BaHAt (100) (No. 129), 14.2 Å thick film by HSE06 => specific surface energy 0.33 J m-2
LaYInGa (110) (No. 99), 5.2 Å thick film by r2SCAN+SOC => specific surface energy 0.93 J m-2
Cd6S5Te (100) (No. 5), 6.3 Å thick film by r2SCAN => specific surface energy 0.47 J m-2
Cu4Al (10-10) (No. 164), 9.1 Å thick film by HSE06 (remark: doubtful: it includes the strain energy of another functional's geometry) => specific surface energy 1.17 J m-2
TaCuZn2 (110) (No. 99), 5.9 Å thick film by PET-OMat-S (machine-learned potential) => specific surface energy 1.61 J m-2
HgZn2S3 (100) (No. 44), 5.8 Å thick film by HSE06 => specific surface energy 0.39 J m-2
Mn2AsSb (11-20) (No. 187), 3.7 Å thick film by r2SCAN => specific surface energy 0.58 J m-2
Hf2TiAl3 (10-10) (No. 194), 13.9 Å thick film by MACE-MPA-0 (machine-learned potential) => specific surface energy 1.61 J m-2
FrCuO (100) (No. 63), 6.1 Å thick film by MS0 (remark: doubtful: it includes the strain energy of another functional's geometry) => specific surface energy 0.16 J m-2
SrYAgSTe2 (010) (No. 63), 7.1 Å thick film by PET-MAD-S 1.6 (machine-learned potential) => specific surface energy 0.56 J m-2
Cd5HgO6 (010) (No. 12), 10.0 Å thick film by PBEsol => specific surface energy 1.35 J m-2
La5PSb4 (110) (No. 139), 12.7 Å thick film by LDA (remark: doubtful: it includes the strain energy of another functional's geometry) => specific surface energy 0.63 J m-2
Mg6Sn5Bi (001) (No. 71), 7.2 Å thick film by r2SCAN+D3(BJ) => specific surface energy 0.66 J m-2
In3Al2P2As3 (100) (No. 44), 8.2 Å thick film by LDA (remark: doubtful: it includes the strain energy of another functional's geometry) => specific surface energy 0.77 J m-2
RhPd (11-20) (No. 156), 5.4 Å thick film by PBEsol => specific surface energy 2.39 J m-2
BaRhCu2 (11-20) (No. 166), 8.5 Å thick film by PET-OMAD-S (machine-learned potential) => specific surface energy 1.11 J m-2
D022 VAl3 (I4/mmm), (100) surface, 7.5 Å film by r2SCAN (remark: doubtful: it includes the strain energy of another functional's geometry) => specific surface energy 2.04 J m-2
V2MoMn (110) (No. 225), 8.3 Å thick film by PBEsol => specific surface energy 3.18 J m-2
Co2AgAl4 (11-20) (No. 166), 4.2 Å thick film by PBEsol+SOC => specific surface energy 1.68 J m-2
Pd4Ag3Ga (100) (No. 139), 10.4 Å thick film by MACE-MPA-0 (machine-learned potential) => specific surface energy 1.02 J m-2
tantalum dioxide (010) (No. 14), 7.2 Å thick film by optB88-vdW (remark: doubtful: it includes the strain energy of another functional's geometry) => specific surface energy 1.53 J m-2
Ta7V6 (10-11) (No. 166), 12.9 Å thick film by r2SCAN => specific surface energy 2.81 J m-2
HfVO4 (P2/c), (010) surface, 15.3 Å film by MACE-MPA-0 (machine-learned potential) => specific surface energy 0.50 J m-2
CoPtNiSi3 (11-20) (No. 160), 7.4 Å thick film by rMS-RPBEl (remark: doubtful: it includes the strain energy of another functional's geometry) => specific surface energy 1.63 J m-2
LaRh2CoGa4 (11-20) (No. 166), 10.4 Å thick film by HSE06 (remark: doubtful: it includes the strain energy of another functional's geometry) => specific surface energy 1.46 J m-2
hafnium nitride (10-10) (No. 194), 10.8 Å thick film by r2SCAN => specific surface energy 2.25 J m-2
CdZnS2 (100) (No. 31), 3.9 Å thick film by r2SCAN+D3(BJ)+SOC (remark: doubtful: it includes the strain energy of another functional's geometry) => specific surface energy 0.49 J m-2
MgScIr2Ga2 (11-20) (No. 164), 4.3 Å thick film by HSE06 (remark: doubtful: it includes the strain energy of another functional's geometry) => specific surface energy 1.62 J m-2
Sc2HfCu (110) (No. 123), 4.4 Å thick film by r2SCAN => specific surface energy 1.28 J m-2
Hf4Se (I-42d), (100) surface, 8.2 Å film by PBEsol => specific surface energy 1.63 J m-2
Rb2AgPS4 (100) (No. 2), 11.5 Å thick film by rev-vdW-DF2 (remark: doubtful: it includes the strain energy of another functional's geometry) => specific surface energy 0.32 J m-2
WTaAs3 (C2/m), (100) surface, 11.0 Å film by HSE06 (remark: doubtful: it includes the strain energy of another functional's geometry) => specific surface energy 0.73 J m-2